When CuIn4Pd [No. 123] is calculated with PBEsol (remark: doubtful), the near-Fermi-level density of states (DOS, window half-width ≈ 0.4 eV) is 0.357 states/eV per atom, the Hill shear modulus is 32.74 GPa, the E_VRH is 86.41 GPa, the Poisson's ratio (Voigt–Reuss–Hill average) is 0.320, the v_L (polycrystal) is 3.854 km/s and the v_t (polycrystal) is 1.983 km/s.
When the (110) surface plane of CHf2Ni [No. 63] (9.8-Å-thick slab) is calculated with HSE06, the near-Fermi-level density of states (DOS, window half-width ≈ 0.2 eV) is 0.388 states/eV per atom.
When a 2D slab of 14H-I2Pb (layer count 2) is calculated with rVV10, the cleavage energy is 0.26 J m⁻².
We ran HSE06 on the (100) surface plane of GaRhZr4 [No. 97] (13.3-Å-thick slab) and found that its near-Fermi-level density of states (DOS, window half-width ≈ 0.2 eV) is 0.663 states/eV per atom.
When CoNi2PdPt2 [No. 119] is calculated with r²SCAN, the atomic volume is 13.1 Å3/atom.
When Mn-site Lu (LuMn) in full-Heusler Fe2MnSi (site fraction 1/8) is calculated with MS-PBEl, the near-Fermi-level density of states (DOS, window half-width ≈ 0.4 eV) is 0.461 states/eV per atom, the electron spin polarization in an energy window around E_F is 70.45 %, the net spin magnetisation per cell is 19.99 μ_B and the maximum local spin moment is 2.681 μ_B.
We ran r²SCAN on a neutral missing Pb atom (VPb) in K2PbSeTe [No. 11] (cell size N_atoms = 40) (remark: doubtful: the moment doesn't fit the electron count, so bands are partly filled on this k-mesh) and found that its net spin magnetisation per cell is 0.985 μ_B and its maximum local spin moment is 0.636 μ_B.
We ran optB86b-vdW on Ga5In2Sb7 [No. 8] (remark: doubtful: it includes the strain energy of another functional's geometry) and found that its ΔE_f is -0.09 eV atom⁻¹.